First-principles data

r2SCAN meta-GGA gives an In atom (bonded to 5 O; 2.78 Å from the defect) at interstitial H (charge -1; as H on metal; nearest metals Zn at 1.7 Å, In at 1.8 Å, Zn at 2.8 Å, In at 2.8 Å and Ga at 2.9 Å) in amorphous InGaZnO4 (remark: not checked against measurements; a learned potential made the glass; usually not the lowest form at this charge; without the cell's charged background, about 0.2 eV higher per unit of positive charge; with the core hole its sign may differ) an initial-state In 1s binding-energy shift (relative to its element's mean in the defect-free film) of -0.10 eV and an initial-state In 1s binding-energy shift (relative to the same atom without the defect) of -0.06 eV.
scalar-relativistic Hartree-Fock gives a free pair of neutral hydrogen and carbon atoms (ΔE = E_pair − ΣE_atom, lowest electronic state identified) (remark: not checked against measurements) an interaction energy (0.6 Å apart) of 9.831 eV, an interaction energy (0.7 Å apart) of 3.267 eV, an interaction energy (0.8 Å apart) of -0.185 eV and an interaction energy (0.9 Å apart) of -1.877 eV.
ωB97M(2)//PBE0-D3(BJ) predicts that the gas-phase reaction SiH2Br2 → SiHBr2 + H (remark: not checked against measurements) has a reaction enthalpy at 298 K of 377.6 kJ/mol.
r2SCAN meta-GGA gives C substituting for Si at the coincidence interface of C54 TiSi2(001) with Si-terminated 3C-SiC(111) (substituting for Si 0.6 Å from the interface plane, one solute atom per 0.59 nm², matched at 3:7 surface cells, rotated by 10.7°, SiC strained by 1.6% and 1%, with a the shortest axis and c the longest) (remark: not checked against measurements; an idealized interface, with no sites tried inside the SiC; the solute relaxes over 1 Å off that site) a segregation energy from a substitutional site in bulk TiSi2 (negative if bound) of -1.77 eV.
r²SCAN+rVV10//rev-vdW-DF2 predicts that SiH3/NiSi(111) (Ni/Si termination, Cp precoverage 1.3 nm⁻²) (cell cross-section 1.54 nm^2) (remark: the same calculation in rev-vdW-DF2 missed its lab check on clean surfaces; the clean surface's cell may differ in width) has a change in adsorption energy from the clean surface (positive if weaker) of -0.01 eV.
DD-PBE0 on HSE06 geometries predicts that the Vac_{N}–H_{i} pair in 2H-aluminium nitride (charge +1, spin 1/2, about C1 symmetry, nucleus: Al with 1 H at 1.79 Å and 3 N at 1.84 to 1.85 Å, 3.43 Å from the atom with the most spin) (remark: this charge is never the stable one; the isotropic part lacks core polarization) has an isotropic ²⁷Al hyperfine coupling a of 30.5 MHz and an axial ²⁷Al hyperfine coupling b (A∥ = a + 2b) of 4.09 MHz.
HSE06 at r²SCAN's lattice predicts that B on Si's site next to interstitial Fe in diamond cubic Si (Fd-3m) (charge 0, C3v symmetry, local vibrational mode: the 2nd highest of 2 found about its light atoms, 2-fold degenerate) (remark: further local modes may be missing) has a harmonic wavenumber (64-site cell, one k-point) of 562 cm-1.
r2SCAN meta-GGA gives NbN (niobium(III) nitride) (Fm-3m) (shear plane (001), shear direction [110], remaining stresses zero) (remark: in r2SCAN the structure is unstable, or nearly so, even before it's strained) a strain energy (at 38.5% shear strain) of 334.2 meV/atom, a strain energy (at 42% shear strain) of 405.6 meV/atom, a strain energy (at 43.7% shear strain) of 440.2 meV/atom and a strain energy (at 45.5% shear strain) of 478.8 meV/atom.
RPBE//r²SCAN+rVV10 gives an inhibitor layer of (dimethylamino)trimethylsilane (bound by SiMe3(NMe2) → SiC3H9* + C2H6N*) on ruthenium (0001) surface with an ordered (2×2) oxygen adlayer in hcp hollows at 1/4 monolayer coverage (simulation cell cross-section 1.76 nm²) (remark: r2SCAN+rVV10 missed its lab check on layers' densities and losses) a saturation coverage (until sites run out or further molecules gain over 0.7 eV less than the first) of 1.1 molecules per nm².
rev-vdW-DF2//r²SCAN+rVV10 predicts that the reaction NiH2* → Ni vacancy + NiH2(g) at a top Ni atom (originally bonded to 5 Cl) on NiCl2 (10-14) (1.44 nm^2 surface supercell) (remark: not checked against measurements; another spin state is close in energy; includes a rearrangement of the surface; its electronic state is in doubt) has a desorption energy of the etch product of 3.87 eV.
r2SCAN meta-GGA gives the C_{Al}–H_{i} pair in α-aluminium oxide (R-3c) (charge state +2, C1 symmetry) (remark: may depend on the cell's size and k-points) a bond length H-O (at the defect) of 1.011 Å, a distance H···O (to the nearest acceptor that the defect's H faces) of 1.629 Å, a mean distance from C to 3 O neighbours (for the defect's C) of 1.289 Å and a net spin moment of 0 μB.
r²SCAN+rVV10 predicts that Al(NMe2)3 adsorbed on bare C54-TiSi2(001) (not dissociated, surface concentration 0.64E14 cm-2) (remark: the thin slab distorts; the surface is metastable, as it has a lower form) has a largest change in C-H bond length on adsorption of 0.019 Å.
RPBE on r²SCAN geometries gives the Mg_{i} defect in CoSi2 (cobalt disilicide) (Fm-3m) (remark: not checked against measurements) a solution energy (against bulk Mg) of 1.41 eV.
PBE0-D3(BJ)//ωB97X-D3(BJ) gives the gas-phase dissociation CF3CHFCF3 → i-C3F7 + H (parent molecule: 1,1,1,2,3,3,3-heptafluoropropane) (remark: not checked against measurements) a bond dissociation energy at 0 K of 4.13 eV.
r²SCAN+rVV10 predicts that the reaction O-H* + MoCl5 → O-MoCl4* + HCl at a full inhibitor layer of bis(dimethylamino)dimethylsilane (bound by SiMe2(NMe2)2 + H* → SiC4H12N* + C2H7N; 1.4 per nm²) on OH-covered Cu2O(100) (5.6 bridging OH per nm²), a model for native Cu oxide (simulation cell cross-section 1.43 nm²) (remark: not checked against measurements) has a reaction energy (from the separated reactants to the adsorbed products) of -2.36 eV and a reaction energy (from the separated reactants to the separated products) of -1.86 eV.
HSE06 hybrid DFT predicts that the C_{Sb} defect in zincblende gallium(III) antimonide (F-43m) (charge state -1) has a distance from C to Ga (the 4 nearest Ga) of 2.09 Å and a stretching force constant between C and Ga (the 4 nearest Ga) of 5.7 eV/Å².
PBEsol + a Boltzmann size-effect model predicts that Al (Fm-3m) (averaged over orientations, single crystal with fully diffuse surfaces) has a thin-film resistivity at 295 K (5 nm thick) of 6.77 μΩ cm, a thin-film resistivity at 295 K (10 nm thick) of 4.71 μΩ cm, a thin-film resistivity at 295 K (20 nm thick) of 3.55 μΩ cm and a thin-film resistivity at 295 K (50 nm thick) of 2.80 μΩ cm.
ωB97M-V//ωB97X-D3(BJ) predicts that gaseous Mo(C2H4)(CO)2 (name: dicarbonyl(ethylene)molybdenum) (remark: a ground state's spin is unsure) has a change in the cation's energy on relaxing from the neutral's geometry of -0.35 eV.
optB88-vdW//rev-vdW-DF2 predicts that the splitting of the adsorbed acetylacetonate complex MoO(acac) into surface-bound Mo(acac) and O species on Mo(321) (acac: acetylacetonate) (remark: this method puts whole depositions too far uphill) has a reaction energy (each species adsorbed separately) of 0.39 eV.
HSE06 on r²SCAN+rVV10 geometries gives calcium-doped Hf0.5Zr0.5O2 in the polar Pca2_1 phase, Ca on 6.25% of cation sites with compensating V_O on 3.12% of O sites (stress-free, one Hf15Zr15Ca2O62 SQS, homogeneous ferroelectric reversal along the tetragonal-mediated path) (remark: not checked against measurements; the tetragonal structure is distorted) a switching barrier of 45.0 meV per formula unit.
rev-vdW-DF2//r²SCAN+rVV10 predicts that the removal of one surface atom as GaF3(g) on rearranged form of fluorinated β-Ga2O3(010), with terminal F and bridging F, after replacing 1.5 O per nm² by 2 F each (1.37 nm^2 surface supercell) (remark: not checked against measurements; an upper bound) has a removal energy (at the easiest site found, with any ligands taken from the surface) of 2.54 eV.
HSE06 hybrid DFT predicts that Sc-doped tetragonal (P42/nmc) Hf0.5Zr0.5O2 with Sc on 12.5% of cation sites and compensating vacancies on 3.12% of O sites (cell and ions relaxed to zero stress, single Hf14Zr14Sc4O62 SQS cell) (remark: not checked against measurements) has a mean optical permittivity of 4.52.
ωB97M(2)//PBE0-D3(BJ) gives the gas-phase reaction SeH(OtBu) → Se + tBuOH (remark: not checked against measurements; the products need a change of spin) an activation enthalpy at 298 K (one step) of 163.1 kJ/mol.
transition-state theory with Eckart tunneling on ωB97M-V//ωB97X-D3(BJ) gives the gas-phase oxidative addition Rh(acac) + NH3 → RhH(acac)(NH2) (acac: acetylacetonate) (remark: this method missed its lab check on rates; a ground state's spin is unsure; needs a change of spin, so may be far slower; may be far slower at low pressure) a log10 of the rate constant in cm³ molecule⁻¹ s⁻¹ (100 °C, singlet path, high-pressure limit) of -15.0, a log10 of the rate constant in cm³ molecule⁻¹ s⁻¹ (200 °C, singlet path, high-pressure limit) of -14.8, a log10 of the rate constant in cm³ molecule⁻¹ s⁻¹ (300 °C, singlet path, high-pressure limit) of -14.6 and a log10 of the rate constant in cm³ molecule⁻¹ s⁻¹ (400 °C, singlet path, high-pressure limit) of -14.5.